First-principles data

We ran r²SCAN+rVV10 on KCuTiTe3 in P21/m, No. 11 and found that its Wulff shape elongation is 1.05, its ECS flatness is 1.04, its percentage area of the main crystallographic form in the equilibrium habit is 27 %, its ⟨γ⟩_Wulff is 0.375 J m⁻², its formation energy at a particle size of 5 nm is -0.723 eV atom⁻¹ and its equilibrium crystal shape (ECS) sphericity Ψ is 0.92.

We ran r²SCAN+rVV10 on Y3SbTe2 in C2/m, No. 12 and found that its Wulff shape elongation is 1, its ECS flatness is 1.001, its percentage area of the main crystallographic form in the equilibrium habit is 67 %, its ⟨γ⟩_Wulff is 0.62 J m⁻², its formation energy at a particle size of 5 nm is -1.371 eV atom⁻¹ and its equilibrium crystal shape (ECS) sphericity Ψ is 0.81.

When InGaO2 in R-3m is calculated with r²SCAN+rVV10, the Wulff shape elongation is 1, the ECS flatness is 1.62, the percentage area of the main crystallographic form in the equilibrium habit is 27 %, the ⟨γ⟩_Wulff is 1.101 J m⁻², the formation energy at a particle size of 5 nm is -1.587 eV atom⁻¹ and the equilibrium crystal shape (ECS) sphericity Ψ is 0.89.

We ran r²SCAN+rVV10 on layered perovskite Sr2MoO4 and found that its Wulff shape elongation is 1, its ECS flatness is 1.16, its percentage area of the main crystallographic form in the equilibrium habit is 33 %, its ⟨γ⟩_Wulff is 1.26 J m⁻², its formation energy at a particle size of 5 nm is -2.662 eV atom⁻¹ and its equilibrium crystal shape (ECS) sphericity Ψ is 0.91.

When La2O2(O2) in C2/m, No. 12 is calculated with r²SCAN, the Wulff shape elongation is 1.13, the ECS flatness is 1.01, the percentage area of the main crystallographic form in the equilibrium habit is 57 %, the ⟨γ⟩_Wulff is 0.773 J m⁻², the formation energy at a particle size of 5 nm is -3.036 eV atom⁻¹ and the equilibrium crystal shape (ECS) sphericity Ψ is 0.85.

We ran r²SCAN+rVV10 on Ga2GeTe in I-42d, No. 122 and found that its Wulff shape elongation is 1.04, its ECS flatness is 1, its percentage area of the main crystallographic form in the equilibrium habit is 38 %, its ⟨γ⟩_Wulff is 0.761 J m⁻², its formation energy at a particle size of 5 nm is -0.070 eV atom⁻¹ and its equilibrium crystal shape (ECS) sphericity Ψ is 0.96.

When monoclinic Fe2(SO4)3 is calculated with r²SCAN+U, the Wulff shape elongation is 1.224, the ECS flatness is 1.11, the percentage area of the main crystallographic form in the equilibrium habit is 35 %, the ⟨γ⟩_Wulff is 0.60 J m⁻², the formation energy at a particle size of 5 nm is -1.541 eV atom⁻¹ and the equilibrium crystal shape (ECS) sphericity Ψ is 0.89.

We ran r²SCAN on K3NpO4(O2) in P21/c, No. 14 and found that its Wulff shape elongation is 1.13, its ECS flatness is 1.12, its percentage area of the main crystallographic form in the equilibrium habit is 52 %, its ⟨γ⟩_Wulff is 0.381 J m⁻², its formation energy at a particle size of 5 nm is -2.092 eV atom⁻¹ and its equilibrium crystal shape (ECS) sphericity Ψ is 0.85.